Calculated properties

BEEF-vdW gives W3MoC4 (space group Pmm2) a DOS near EF (about ±0.2 eV) of 0.172 states/eV per atom.
hybrid DFT (HSE06) predicts that SrNi2Si2 (space group I4/mmm) (biaxially strained by -3.6% in the (001) plane, cell otherwise fixed) has a DOS near EF (about ±0.2 eV) of 0.455 states/eV per atom, an energy relative to the unstrained structure of 28.71 meV atom⁻¹ and a mean biaxial stress (tension positive) of -7.141 GPa.
HSE03+SOC predicts that Ta2Nb (space group I4/mmm) has a DOS near EF (about ±0.2 eV) of 1.246 states/eV per atom and an average Fermi velocity of 4.979 10⁵ m/s.
optB86b-vdW predicts that Ti2VSi2 (space group P4/mbm) (+0.5% uniaxial strain along [110]) has a DOS near EF (about ±0.2 eV) of 0.561 states/eV per atom.
vdW-DF predicts that HfTiNi6 (space group Cmmm) has a DOS near EF (about ±0.2 eV) of 0.830 states/eV per atom.
DFT (PBEsol) gives ZrCr2SiC4 (space group P3m1) (remark: doubtful: the average over energy may be far from the value at the Fermi level itself, and can even change the other way) a DOS near EF (about ±0.2 eV) of 0.501 states/eV per atom.
DFT (LDA) predicts that rock-salt InAs (space group Fm-3m) has a DOS near EF (about ±0.2 eV) of 0.545 states/eV per atom and an average Fermi velocity of 8.801 10⁵ m/s.
LDA (VWN) predicts that ScCuIn (space group P63/mmc) has a DOS near EF (about ±0.2 eV) of 0.730 states/eV per atom.
DFT (PBEsol) gives TiHfWC3 (space group Imm2) a DOS near EF (about ±0.2 eV) of 0.299 states/eV per atom, a shear modulus (VRH average) of 217.7 GPa, an aggregate Young's modulus Y (VRH) of 526.7 GPa, a direction-averaged Drude plasma frequency of 5.632 eV, a ρ × λ (directional average) of 10.65 10⁻¹⁶ Ω m² and a Voigt-Reuss-Hill Poisson ratio ν_VRH of 0.210.
HSEsol gives ScZrN (space group P-6m2) (ε_biax = +0.75% in the (11-20) plane) a DOS near EF (about ±0.2 eV) of 0.219 states/eV per atom, an energy relative to the unstrained structure of 1.537 meV atom⁻¹ and a mean biaxial stress (tension positive) of 2.151 GPa.
DFT (PBEsol) predicts that MgY2Ni2 (space group Immm) (pressurized to 1.5 GPa) has a DOS near EF (about ±0.2 eV) of 0.759 states/eV per atom.
HSEsol predicts that La2ScAg3 (space group P4/mmm) (using the Ca2ScAg3 cell parameters) has a DOS near EF (about ±0.2 eV) of 0.672 states/eV per atom.
WC predicts that Y4CNO2 (space group I4/mmm) (using the Sc4CNO2 cell parameters) has a DOS near EF (about ±0.2 eV) of 0.187 states/eV per atom.
DFT (r2SCAN) gives Nb2CuGe (space group P4/mmm) a DOS near EF (about ±0.2 eV) of 0.389 states/eV per atom and an average Fermi velocity of 5.609 10⁵ m/s.
WC gives ZrTiAu (space group I4mm) a DOS near EF (about ±0.2 eV) of 0.633 states/eV per atom and an average Fermi velocity of 3.183 10⁵ m/s.
r2SCAN+rVV10 gives V5Si (space group Cmmm) a DOS near EF (about ±0.2 eV) of 0.836 states/eV per atom.
DFT (PBEsol) predicts that La4Ga2O (space group I4/mmm) has a DOS near EF (about ±0.2 eV) of 0.899 states/eV per atom, a shear modulus (VRH average) of 19.77 GPa, an aggregate Young's modulus Y (VRH) of 53.54 GPa, a C11 of 123.1 GPa, a C12 of 33.83 GPa and a C13 of 42.79 GPa.
SOGGA predicts that LaLi4In (space group Cmmm) has a DOS near EF (about ±0.2 eV) of 0.614 states/eV per atom.
rev-vdW-DF2 predicts that Zr2InN (space group P63/mmc) has a DOS near EF (about ±0.2 eV) of 0.413 states/eV per atom.
DFT (r2SCAN) gives Pd2Si (space group P-62m) a DOS near EF (about ±0.2 eV) of 0.192 states/eV per atom.
hybrid DFT (HSE06) predicts that BaNiPF (space group P4/nmm) has a DOS near EF (about ±0.2 eV) of 0.225 states/eV per atom.
vdW-DF predicts that Ti6IrBi (space group Pm-3) (+0.5% biaxial strain in the (001) plane) has a DOS near EF (about ±0.2 eV) of 1.139 states/eV per atom.
DFT (LDA) gives Hf3S4Te2 (space group C2/m) (ε_biax = +1% in the (100) plane) a DOS near EF (about ±0.2 eV) of 0.158 states/eV per atom.
optB88-vdW predicts that ZrRu4Zn2Ge (space group P4/mmm) has a DOS near EF (about ±0.2 eV) of 0.988 states/eV per atom.
DFT (PBEsol) predicts that HfGe2 (space group Cmcm) (biaxially strained by +1.5% in the (001) plane, cell otherwise fixed) has a DOS near EF (about ±0.2 eV) of 0.271 states/eV per atom, an energy relative to the unstrained structure of 6.316 meV atom⁻¹ and a mean biaxial stress (tension positive) of 3.738 GPa.
BEEF-vdW gives Ti4IrZn3 (space group P4/mmm) a DOS near EF (about ±0.2 eV) of 0.890 states/eV per atom.
hybrid DFT (HSE06) gives CdAg (space group I41/amd) (using the AuAg cell parameters) a DOS near EF (about ±0.2 eV) of 0.256 states/eV per atom and an average Fermi velocity of 14.24 10⁵ m/s.
DFT (PBEsol) predicts that Pb3MgPtTe5 (space group R3m) has a DOS near EF (about ±0.2 eV) of 0.384 states/eV per atom.
rev-vdW-DF2 gives RuW2N3 (space group Cm) (using the TiW2N3 cell parameters) a DOS near EF (about ±0.2 eV) of 0.438 states/eV per atom.
MS-PBEl predicts that TaWMoP3 (space group R3) has a DOS near EF (about ±0.2 eV) of 0.478 states/eV per atom.
hybrid DFT (HSE06) gives VRe2 (space group I4/mmm) a DOS near EF (about ±0.2 eV) of 0.499 states/eV per atom and an average Fermi velocity of 7.383 10⁵ m/s.
DFT (LDA) predicts that Sc4As3S (space group Cmmm) (+2% biaxial strain in the (001) plane, other dimensions held) has a DOS near EF (about ±0.2 eV) of 0.245 states/eV per atom, an energy relative to the unstrained structure of 10.85 meV atom⁻¹ and a mean biaxial stress (tension positive) of 4.515 GPa.